Simulation summary

| formula | case | method | remark | result |
|---|---|---|---|---|
| NiCl2(10-14) with an extra NiCl2 formula unit | reaction Ni* + Cl* + Hhfac(g) → Ni(hfac)* + HCl(g) at the added Ni atom (originally bonded to 4 Cl), cell area 1.44 nm² | RPBE//r2SCAN+rVV10 | not checked against measurements; its electronic state is in doubt | ligand-uptake reaction energy 0.39 eV |
| a-InGaZnO (In:Ga:Zn = 3:2:1) with one O atom replaced by Cl | averaged over sites, E_F = CBM, ½Cl2 and ½O2 references | HISS | a learned potential made the glass; not checked against measurements; some of its traps are shallow in r2SCAN, and may ionise in a larger cell | energy required to form the defect in charge state -1 3.49 eV |
| monoclinic (P21/c) Hf0.5Zr0.5O2 with Ge on 3.12% of the cation sites and uncompensated vacancies on 3.12% of the O sites | stress-free, one quasi-random Zr16Hf15GeO62 cell | DFT (PBEsol) | not checked against measurements | shortest edge length of the pseudo-cubic unit cell 5.115 Å; b_pc (a_pc ≤ b_pc ≤ c_pc) 5.179 Å; longest cell edge in the pseudocubic setting 5.301 Å |
| the reaction Ir(CH2CHCHCH2)(Cp)* + O* → Ir(Cp)* + CH2CHCHCH2O* on Ir(211) | - | rev-vdW-DF2 | this method missed its lab check; the barrier may be far too high, as the path may not begin at the reactant's lowest pose; only an estimate, as no saddle converged | ΔE‡ from the separately adsorbed reactants 2.25 eV |